DFT results

* Rh3Bi2S2 [No. 166]: r2SCAN, intrinsic part, bands filled at 300 K (remark: without its moments) intrinsic spin Hall conductivity calculated with r²SCAN 289 ħ/e S/cm, r2SCAN spin Hall conductivity with spin polarization parallel to the spin current 69 ħ/e S/cm
* RuPt2 [No. 194]: r2SCAN, intrinsic part, bands filled at 300 K intrinsic spin Hall conductivity calculated with r²SCAN 1291 ħ/e S/cm, r2SCAN spin Hall conductivity with spin polarization parallel to the spin current 165 ħ/e S/cm
* WRe2 [P63/mmc]: r2SCAN, intrinsic part, bands filled at 300 K intrinsic spin Hall conductivity calculated with r²SCAN -640 ħ/e S/cm, r2SCAN spin Hall conductivity with spin polarization parallel to the spin current 77 ħ/e S/cm
* BiTa2O6 [No. 123]: r2SCAN, intrinsic part, bands filled at 300 K intrinsic spin Hall conductivity calculated with r²SCAN 67 ħ/e S/cm, r2SCAN spin Hall conductivity with spin polarization parallel to the spin current 13 ħ/e S/cm